{"compound": "amorphous In-Ga oxide (In:Ga = 1:5)", "system": "O atom (bonded to 1 In and 2 Ga; 2.77 Å from the defect) at interstitial H (charge +1; as a hydroxyl; nearest metals Ga at 2.5 Å, In at 2.6 Å, Ga at 2.6 Å, Ga at 2.7 Å and In at 2.8 Å)", "method": "r²SCAN", "remark": "not checked against measurements; a learned potential made the glass; without the cell's charged background, about 0.2 eV higher per unit of positive charge; with the core hole its sign may differ", "initial-state O 1s binding-energy shift (relative to its element's mean in the defect-free film) [eV]": 0.34, "initial-state O 1s binding-energy shift (relative to the same atom without the defect) [eV]": 0.14}
{"compound": "amorphous In-Zn-O with In:Zn = 1:5", "system": "O atom (neighbours Zn at 2.00 Å (which has 4 O), Zn at 2.00 Å (3 O), Zn at 2.14 Å (4 O), In at 2.22 Å (6 O); 3.25 Å from the defect) at an O vacancy (charge 0; the missing O was bonded to 4 Zn; nearest metals Zn at 1.6 Å, Zn at 1.8 Å, Zn at 1.8 Å, Zn at 2.2 Å and Zn at 2.7 Å)", "method": "r²SCAN", "remark": "not checked against measurements; a learned potential made the glass; it may ionize in a larger cell; with the core hole its sign may differ", "initial-state O 1s binding-energy shift (relative to its element's mean in the defect-free film) [eV]": -0.05, "initial-state O 1s binding-energy shift (relative to the same atom without the defect) [eV]": 0.26}
{"compound": "amorphous In-Zn-O with In:Zn = 2:1", "system": "O atom (bonded to 2 In and 1 Zn; 3.35 Å from the defect) at interstitial H (charge +1; as a hydroxyl; nearest metals Zn at 2.4 Å, Zn at 2.5 Å, In at 2.6 Å, Zn at 2.6 Å and Zn at 3.0 Å)", "method": "r²SCAN", "remark": "not checked against measurements; a learned potential made the glass; without the cell's charged background, about 0.2 eV higher per unit of positive charge; with the core hole its sign may differ", "initial-state O 1s binding-energy shift (relative to its element's mean in the defect-free film) [eV]": -0.76, "initial-state O 1s binding-energy shift (relative to the same atom without the defect) [eV]": -0.09}
{"compound": "amorphous Ga-Zn-O with Ga:Zn = 5:1", "system": "O atom (neighbours Ga at 1.89 Å (which has 3 O), Ga at 1.98 Å (5 O), Ga at 2.06 Å (5 O); 3.02 Å from the defect) at an O vacancy (charge 0; the missing O was bonded to 3 Ga and 1 Zn; nearest metals Ga at 1.4 Å, Ga at 1.8 Å, Zn at 2.6 Å, Ga at 2.8 Å and Ga at 3.5 Å)", "method": "r²SCAN", "remark": "not checked against measurements; a learned potential made the glass; includes a lasting rearrangement of the glass; with the core hole its sign may differ", "initial-state O 1s binding-energy shift (relative to its element's mean in the defect-free film) [eV]": -0.90, "initial-state O 1s binding-energy shift (relative to the same atom without the defect) [eV]": -0.64}